Calculated properties

MACE-MPA-0 (machine-learned potential) gives LaScSe₂O₂ (Aea2) (remark: doubtful: the cell and its end members may not have kept one structure) a formation energy referenced to the Cmce phases of ScSeO and LaSeO of 35.99 meV per atom.